Calculated properties

According to HSE06 on r2SCAN geometries, a Ga atom (bonded to 4 O; 2.47 Å from the defect) at interstitial H (charge -1; as H on metal; nearest metals Ga at 1.6 Å, Ga at 1.6 Å, Ga at 2.5 Å, Ga at 3.1 Å and Ga at 3.3 Å) in amorphous indium gallium zinc oxide with an atomic ratio of In:Ga:Zn = 1:4:1 (remark: such values missed their lab check; a learned potential made the glass; usually not the lowest form at this charge; includes a lasting rearrangement of the glass) has a ⁷¹Ga quadrupole coupling constant (C_Q) of -15.1 MHz.
At the LAK on r2SCAN geometries level, a Ga atom (bonded to 5 O; 3.75 Å from the defect) at an O vacancy holding two H (charge 0; as two H on metals; the missing O was bonded to 2 Ga and 1 Zn; nearest metals Ga at 1.7 Å, Ga at 1.9 Å, Zn at 2.0 Å, Zn at 3.0 Å and Ga at 3.1 Å) in amorphous gallium zinc oxide with an atomic Ga:Zn ratio of 2:1 (remark: such values missed their lab check; a learned potential made the glass) shows a ⁷¹Ga quadrupole coupling constant (C_Q) of 14.1 MHz.
At the HSE06 on r2SCAN geometries level, a Ga atom (bonded to 3 O and 1 H; to 4 O without the defect; 1.79 Å from the defect) at an O vacancy holding two H (charge +2; as one H on metal and a hydroxyl; the missing O was bonded to 1 In and 2 Ga; nearest metals Ga at 1.8 Å, Ga at 1.9 Å, In at 2.5 Å, Ga at 3.2 Å and Ga at 3.6 Å) in amorphous indium gallium oxide with an atomic In:Ga ratio of 1:5 (remark: such values missed their lab check; a learned potential made the glass) shows a ⁷¹Ga quadrupole coupling constant (C_Q) of 45.9 MHz.
At the LAK on r2SCAN geometries level, a Ga atom (bonded to 5 O; 2.56 Å from the defect) at interstitial H (charge +1; as a hydroxyl; nearest metals Ga at 2.5 Å, Ga at 2.6 Å, Ga at 2.6 Å, Ga at 2.7 Å and Ga at 3.3 Å) in amorphous gallium zinc oxide with an atomic Ga:Zn ratio of 5:1 (remark: such values missed their lab check; a learned potential made the glass; includes a lasting rearrangement of the glass) shows a ⁷¹Ga quadrupole coupling constant (C_Q) of -20.0 MHz.
At the LAK on r2SCAN geometries level, a Ga atom (bonded to 3 O and 1 H; to 4 O without the defect; 1.69 Å from the defect) at an O vacancy holding one H (charge +1; as H on metal; the missing O was bonded to 2 Ga; nearest metals Ga at 1.8 Å, Ga at 2.0 Å, Ga at 2.7 Å, In at 3.3 Å and In at 3.6 Å) in amorphous indium gallium oxide with an atomic In:Ga ratio of 1:2 (remark: such values missed their lab check; a learned potential made the glass) shows a ⁷¹Ga quadrupole coupling constant (C_Q) of -25.8 MHz.
According to DFT-r2SCAN, a Ga atom (bonded to 5 O at 1.91 to 1.97 Å) in amorphous indium gallium zinc oxide with an atomic ratio of In:Ga:Zn = 3:1:1 (defect-free, quenched sample 8) (remark: such values missed their lab check; a learned potential made the glass) has a ⁷¹Ga quadrupole coupling constant (C_Q) of 19.5 MHz and an asymmetry ηQ of the quadrupole coupling tensor of 0.03.
At the LAK on r2SCAN geometries level, a Ga atom (with a share of the trapped electrons; neighbours O at 1.83, 1.91 and 1.97 Å; nearest metal Zn at 2.34 Å; 4.07 Å from the defect) at interstitial H (charge -1; as a hydroxyl; nearest metals Zn at 2.2 Å, Zn at 2.3 Å, Zn at 2.4 Å, Zn at 2.5 Å and Zn at 2.8 Å) in amorphous gallium zinc oxide with an atomic Ga:Zn ratio of 1:1 (remark: such values missed their lab check; a learned potential made the glass; metals trap two of the electrons; includes a lasting rearrangement of the glass; the sign means little, as η is near 1) shows a ⁷¹Ga quadrupole coupling constant (C_Q) of -31.0 MHz and an asymmetry ηQ of the quadrupole coupling tensor of 0.94.
According to HSE06 on r2SCAN geometries, a Ga atom (bonded to 5 O; 3.73 Å from the defect) at interstitial H (charge +1; as a hydroxyl; nearest metals Ga at 2.4 Å, Ga at 2.5 Å, Ga at 2.7 Å, Ga at 3.0 Å and Ga at 3.5 Å) in a-Ga2O3 (remark: such values missed their lab check; a learned potential made the glass; includes a lasting rearrangement of the glass) has a ⁷¹Ga quadrupole coupling constant (C_Q) of -26.6 MHz.
At the DFT-r2SCAN level, a Ga atom (bonded to 4 O; 3.10 Å from the defect) at an O vacancy with one H 3.7 Å away (charge -1; as H on metal; the missing O was bonded to 1 In and 2 Ga; the metals nearest to the vacant site are In at 1.5 Å, In at 2.0 Å, In at 2.4 Å, In at 3.3 Å and Ga at 3.3 Å) in amorphous indium gallium oxide with an atomic In:Ga ratio of 1:1 (remark: such values missed their lab check; a learned potential made the glass; it may ionize in a larger cell; metals trap two of the electrons, and in HSE06 such forms are almost never as stable as charge +1) shows a ⁷¹Ga quadrupole coupling constant (C_Q) of -8.7 MHz and an asymmetry ηQ of the quadrupole coupling tensor of 0.80.
According to DFT-r2SCAN, a Ga atom (bonded to 5 O at 1.84 to 2.10 Å) in amorphous indium gallium zinc oxide with an atomic ratio of In:Ga:Zn = 2:1:2 (defect-free, quenched sample 6) (remark: such values missed their lab check; a learned potential made the glass) has a ⁷¹Ga quadrupole coupling constant (C_Q) of -21.7 MHz and an asymmetry ηQ of the quadrupole coupling tensor of 0.74.
At the HSE06 on r2SCAN geometries level, a Ga atom (bonded to 4 O; to 5 O without the defect; 3.11 Å from the defect) at an O vacancy holding two H (charge +2; as one H on metal and a hydroxyl; the missing O was bonded to 3 In and 1 Zn; nearest metals In at 2.2 Å, In at 2.4 Å, Zn at 2.5 Å, In at 3.1 Å and In at 3.2 Å) in amorphous indium gallium zinc oxide with an atomic ratio of In:Ga:Zn = 1:3:6 (remark: such values missed their lab check; a learned potential made the glass) shows a ⁷¹Ga quadrupole coupling constant (C_Q) of -20.3 MHz.
At the DFT-r2SCAN level, a Ga atom (bonded to 4 O at 1.80 to 1.89 Å) (the lower in coupling of 2 such) in amorphous gallium zinc oxide with an atomic Ga:Zn ratio of 1:5 (defect-free, quenched sample 3) (remark: such values missed their lab check; a learned potential made the glass) shows a ⁷¹Ga quadrupole coupling constant (C_Q) of -14.6 MHz and an asymmetry ηQ of the quadrupole coupling tensor of 0.60.
At the HSE06 on r2SCAN geometries level, a Ga atom (with a share of the trapped electrons; neighbours O at 1.89, 1.92 and 1.95 Å; nearest metal Ga at 2.46 Å; 4.03 Å from the defect) at interstitial H (charge -1; as a hydroxyl; nearest metals In at 2.7 Å, In at 2.9 Å, Ga at 3.1 Å, Ga at 3.2 Å and In at 3.2 Å) in amorphous indium gallium zinc oxide with an atomic ratio of In:Ga:Zn = 1:2:1 (remark: such values missed their lab check; a learned potential made the glass; metals trap two of the electrons, and in HSE06 such forms are almost never as stable as charge +1; includes a lasting rearrangement of the glass) shows a ⁷¹Ga quadrupole coupling constant (C_Q) of -27.5 MHz and an asymmetry ηQ of the quadrupole coupling tensor of 0.65.
According to HSE06 on r2SCAN geometries, a Ga atom (bonded to 4 O at 1.81 to 1.95 Å) in amorphous In-Ga-Zn oxide (In:Ga:Zn = 2:3:1) (defect-free, quenched sample 7) (remark: such values missed their lab check; a learned potential made the glass) has a ⁷¹Ga quadrupole coupling constant (C_Q) of -27.7 MHz.